## Te-doped Si3Ge (P-4m2, 1.5×10²¹ cm⁻³, 4.17% of Si sites substituted), ordered alloy, periodic array of neutral dopants, site beside 2 Si and 2 Ge, at the undoped r2SCAN lattice, site symmetry mm2, no spin-orbit coupling
LAK on r2SCAN geometries results
remark: not checked against measurements; another form is close in energy, and other methods may prefer it
energy of the conduction valley at 0.33 of the way from Γ to Z relative to the band edge (undoped host): 0.156 eV
change on doping in the energy of the conduction valley at 0.33 of the way from Γ to Z relative to the band edge: -0.170 eV

## glassy InGaZnO4, O atom (bonded to 4 In at 2.11 to 2.35 Å), melt-quench model no. 8, without defects
r2SCAN meta-GGA results
remark: such values missed their lab check; a learned potential made the glass
electric quadrupole coupling constant C_Q of the O-17 nucleus: 2.69 MHz
EFG tensor asymmetry: 0.85

## RuSi (space group Pm-3m), interstitial B, most stable site, B next to 2 Si and 4 Ru
r2SCAN meta-GGA results
B Bader charge: -1.45 e
V_Bader(B): 9.2 Å3

## dissociative electron attachment to gas-phase WSF3 yielding S⁻ and WF3
B2GP-PLYP-D3(BJ)//ωB97X-D3(BJ) results
remark: not checked against measurements; a ground state's spin is unsure
E_th (thermochemical, 0 K): 3.12 eV

## amorphous Al2O3 film surface with an areal OH density of 7.2/nm², reaction Mo(MeCp)(CO)2(NO) → Mo(MeCp)(CO)(NO)* + CO (Mo(MeCp)(CO)2(NO) = dicarbonyl(methylcyclopentadienyl)(nitrosyl)molybdenum) at a full inhibitor layer of bis(dimethylamino)dimethylsilane (bound by SiMe2(NMe2)2 + H* → SiC4H12N* + C2H7N; 1.8 per nm²), less one molecule per cell,, 1.11 nm² surface unit cell
ωB97M-V//r2SCAN+rVV10 results
remark: not checked against measurements; one patch of a glass that a learned potential made; the slab has a lower form
final-state energy with products adsorbed, relative to reactants at infinite separation: -0.89 eV
reaction energy from the separated reactants to the separated products: -0.81 eV

## gas-phase dissociative electron attachment e⁻ + MoEtCl3 → MoEtCl2 + Cl⁻
CCSD(T)//ωB97X-D3(BJ) results
remark: not checked against measurements
E_th (thermochemical, 0 K): 0.21 eV

## corundum-type Ga2O3, W_Ga
r2SCAN meta-GGA results
remark: the spin is unsure
m_loc(W), q = 0, PAW-sphere projection: 2.53 μ_B

## the gas-phase dissociation MePO3H2 → CH2P(O)(OH)2 + H, parent molecule: methylphosphonic acid
B2GP-PLYP-D3(BJ)//ωB97X-D3(BJ) results
remark: not checked against measurements
BDE at 0 K: 4.33 eV

## c-Si, Au_Si, q = -1, n_def = 1 × 10²⁰ cm⁻³, no scattering by free carriers
HSE06 (partly with r2SCAN force constants) + T-matrix and Boltzmann transport results
remark: the same calculation in r2SCAN missed its lab check on dopants that give free carriers; rough, as its electronic state depends on the k-points; the force constants are rough
average phonon-defect scattering rate at 1 THz: 3.6 ns⁻¹
average phonon-defect scattering rate at 1.5 THz: 110 ns⁻¹
average phonon-defect scattering rate at 2 THz: 580 ns⁻¹
average phonon-defect scattering rate at 3 THz: 220 ns⁻¹
average phonon-defect scattering rate at 4 THz: 150 ns⁻¹
average phonon-defect scattering rate at 6 THz: 130 ns⁻¹

## clean tungsten (110) surface, reaction EtSH → SEt* + H* (dissociative adsorption), surface cell area 1.13 nm²
transition-state theory on rev-vdW-DF2//r2SCAN+rVV10 results
remark: r2SCAN+rVV10 missed its lab check on barriers
log10[k(100 °C)/s⁻¹], starting from the adsorbed state: 10.3
log10[k(200 °C)/s⁻¹], starting from the adsorbed state: 10.8
log10[k(300 °C)/s⁻¹], starting from the adsorbed state: 11.1
log10[k(400 °C)/s⁻¹], starting from the adsorbed state: 11.3

## layered hexagonal (held flat) AlN with Lu on 16.7% of the cation sites, clamped to the wurtzite phase's (0001) plane at +1% biaxial strain, one quasi-random Al40Lu8N48 cell
HSE06 on r2SCAN+rVV10 geometries results
remark: this method missed its lab check
theoretical E_gap (counting any defect levels): 3.34 eV

## Si(100)-(2×1), with one H on each dimer atom versus amorphous SiO2 with 4.1 OH per nm², initial uptake of dicarbonyl(methylcyclopentadienyl)(nitrosyl)molybdenum with no inhibitor, precursor at 10 Pa
transition-state theory on ωB97M-V//r2SCAN+rVV10 (no better than guessing on published processes) results
remark: r2SCAN+rVV10 missed its lab check on sticking probabilities; first steps on ideal surfaces, not a film's selectivity; one patch of a glass that a learned potential made; the slab has a lower form; this approach missed its lab check on selectivity
log10 uptake selectivity (rate on H-terminated Si over rate on SiO2) at 150 °C: -3.2
log10 uptake selectivity (rate on H-terminated Si over rate on SiO2) at 250 °C: -2.4
log10 uptake selectivity (rate on H-terminated Si over rate on SiO2) at 350 °C: -1.9

## osbornite (TiN), Va_Ti-mediated Re_Ti diffusion, path: the lowest for long-range travel
r2SCAN meta-GGA results
remark: not checked against measurements
migration barrier: 4.08 eV

## NH2/NH-terminated amorphous Si3N4 (4.3 NH2/nm², 4.3 NH/nm²), reaction W(CO)6 → WC6O6* (in which the surface's Si-N bond parts), 1.16 nm² surface unit cell
rev-vdW-DF2//r2SCAN+rVV10 results
remark: not checked against measurements; its edge-sharing tetrahedra may be unusually reactive; one patch of a glass that a learned potential made; the slab has a lower form
final-state energy with products adsorbed, relative to reactants at infinite separation: -0.93 eV

## gas-phase electron–BF(NH3) collision process yielding the B(NH3)⁺ fragment ion, a neutral F atom and 2 free electrons
CCSD(T)//ωB97X-D3(BJ) results
remark: not checked against measurements
E_th (thermochemical, 0 K): 13.10 eV

## 4H-SiC(11-20) with H on all other sites, reaction CH3* + H* → CH4(g) (recombinative desorption) at two bonded surface atoms (Si-CH3 and C-H), surface cell area 1.07 nm²
r2SCAN+rVV10 results
Bader net atomic charge on the reacting Si atom, transition state: 2.89 e
Bader net atomic charge on the reacting H atom, transition state: 0.22 e

## Cu2O(100) with 5.6 bridging OH/nm² (model of native copper oxide), trimethylaluminium adsorbed, 1.43 nm² surface unit cell
optB88-vdW//r2SCAN+rVV10 results
remark: not checked against measurements
non-dissociative adsorption energy (negative if bound): -1.31 eV

## Bi/Na-substituted SrTiO3 in the perovskite structure (1 Sr-site Bi and 1 Sr-site Na per 4 f.u.), most stable configuration found, stress-free, Pm symmetry, pseudocubic setting (a ≤ b ≤ c)
DFT (PBEsol) results
remark: not checked against measurements
lattice parameter along the a axis: 3.856 Å
lattice parameter b: 3.882 Å
c-axis lattice constant: 3.949 Å
V_cell/Z: 59.11 Å3
average cation–anion–cation bond angle between linked octahedra: 163.3 deg
maximum lattice angle deviation from 90°: 0.5 deg

## amorphous SiO2 of low density, reaction Si-O + HF → Si-F + H-O of one molecule with one Si-O bond, at one 1.62 Å bond picked for a low transition state, with the attacked Si bonded to 4 O, and the leaving O to 2 Si at an angle of 129° to the bond, with the molecule beside it, before it reacts
r2SCAN+rVV10 results
remark: the glass is a bond-switching model
Si–O distance (attacked atom to leaving atom): 1.62 Å
distance between the attacked Si and the F of the molecule: 3.49 Å
distance between the attacking molecule's fluorine and the transferring hydrogen: 0.94 Å
distance between the leaving O and the transferred H: 3.62 Å

## ferroelectric SrBi2Ta2O9, Sb_Sr
G₀W₀@r2SCAN + r2SCAN relaxation energies results
remark: the host's gap is unsure; not converged with the cell's size; not checked against measurements
(3+/+) transition level above the valence band: 1.32 eV

## reaction IrCl3(OH)(g) + e⁻ → IrCl2(OH)⁺(g) + Cl⁻(g) + e⁻
r2SCAN-D4//ωB97X-D3(BJ) results
remark: not checked against measurements
E_th (thermochemical, 0 K): 8.04 eV

## pristine molybdenum (110) substrate, Cl atom (in Cl4Ta; bonded to Ta, and to Mo of the surface; one of 2 alike) of the adsorbed product of the step TaCl5 → TaCl4* + Cl*, surface coverage 0.89 nm⁻²
PBEsol ΔSCF on r2SCAN+rVV10 geometries results
remark: not checked against measurements; the product may have lower forms
Cl 2p3/2 binding energy shift relative to the average over inequivalent Cl atoms bonded to Ta in gas-phase TaCl5, with the adsorbate-free surface's work function added: -2.09 eV

## O atom adsorbed on the clean Co(0001) surface, coverage of 1.19 nm⁻²
r2SCAN+rVV10 results
shortest interfacial O-Co bond, adsorbate O to substrate Co: 1.84 Å

## Sc(CH3NC(CH3)NCH2)(Me-amd) adsorbed on Sc/Si-terminated ScSi(010) (axes c < a < b), Me-amd: N,N'-dimethylacetamidinate
r2SCAN+rVV10//rev-vdW-DF2 results
remark: the same calculation in rev-vdW-DF2 missed its lab check
ΔE_form (ref. Sc(s), CH4(g), NH3(g), H2(g)): 4.57 eV

## ethanethiol adsorbed on clean Rh(111), non-dissociative adsorption, θ = 1.01 nm⁻²
r2SCAN+rVV10 results
remark: this method missed its lab check; at best metastable, as a reacted form is lower in r2SCAN+rVV10
adsorption energy, negative when adsorption is favourable: -1.81 eV

## amorphous In-Ga-Zn-O (In:Ga:Zn = 3:1:2), O atom (bonded to 2 In and 2 Zn; 2.72 Å from the defect) at interstitial H (charge -1; as H on metal; nearest metals In at 1.8 Å, In at 2.0 Å, In at 2.8 Å, In at 3.0 Å and In at 3.4 Å)
r2SCAN meta-GGA results
remark: such values missed their lab check; a learned potential made the glass; usually not the lowest form at this charge; includes a lasting rearrangement of the glass
electric quadrupole coupling constant C_Q of the O-17 nucleus: 1.54 MHz
EFG tensor asymmetry: 0.85

## bixbyite In2O3, Mo_In, Wyckoff position 24d, coordinated by 6 O at an average distance of 2.19 Å
r2SCAN with HSE06 band edges results
remark: a lower state may be missing; such peaks were too low in GaN
photoluminescence peak energy for radiative recombination of a valence-band hole with the defect in charge state +2: 1.01 eV

## amorphous In-Ga-Zn oxide (In:Ga:Zn = 4:2:3), In atom (bonded to 5 O; 3.49 Å from the defect) at an O vacancy holding one H (charge +1; as H on metal; the missing O was bonded to 3 In and 1 Zn; nearest metals In at 2.1 Å, In at 2.3 Å, Zn at 2.4 Å, In at 2.7 Å and Zn at 3.1 Å)
LAK on r2SCAN geometries results
remark: such values missed their lab check, which had only other elements; a learned potential made the glass
¹¹⁵In nuclear quadrupole coupling constant (C_Q): 135 MHz

## polar o-HfO2 co-doped on the cation sublattice with In (12.5%) and Nb (12.5%), at zero stress, one Hf24In4Nb4O64 SQS realization, spatially uniform switching, roles of polar and spacer layers exchanged
HSE06 on r2SCAN+rVV10 geometries results
theoretical E_gap (at the transition state): 4.95 eV

## Ru2Al3 (space group I4/mmm), Cu on Ru's site
LAK + defect scattering theory results
remark: not checked against measurements
direction-averaged residual resistivity per atomic percent in the dilute limit: 18.0 μΩ cm per at.%

## pristine ruthenium (0001) substrate, C atom (in C9H15Pt; bonded to 3 C and Pt) of the adsorbed product of the step Pt(MeCp)Me3 → C9H15Pt* + H* (Pt(MeCp)Me3 dissociates at a C-H bond of the ring's methyl), surface coverage 0.99 nm⁻²
RPBE ΔSCF on r2SCAN+rVV10 geometries results
remark: its lab check passed, but had no case like this; the product may have lower forms
carbon 1s electron binding energy below the Fermi level after calibration against a single experimental peak: 285.38 eV

## amorphous In-Ga-Zn-O (In:Ga:Zn = 2:2:1), In atom (bonded to 5 O; 3.63 Å from the defect) at interstitial H (charge +1; as a hydroxyl; nearest metals Zn at 2.5 Å, Zn at 2.7 Å, Ga at 2.8 Å, In at 2.8 Å and In at 2.9 Å)
LAK on r2SCAN geometries results
remark: such values missed their lab check, which had only other elements; a learned potential made the glass
¹¹⁵In nuclear quadrupole coupling constant (C_Q): 112 MHz